Simulation summary

At the ωB97X-D3(BJ) level, the gas-phase ligand exchange In(CH3)3 + BH3 → InH(CH3)2 + BH2CH3 shows a d(In-C) for the reacting bond of reactant 1 of 2.15 angstrom, a MBO(In–C) for the reacting bond in the first reactant of 1.03, a q_Hirshfeld(In) in the first reactant of 0.60 e, a length of the boron–hydrogen bond that reacts in the second reactant of 1.20 angstrom, a Mayer bond order in reactant 2 of the B–H bond involved in the reaction of 0.98 and a q(B) (Hirshfeld, second reactant) of 0.18 e.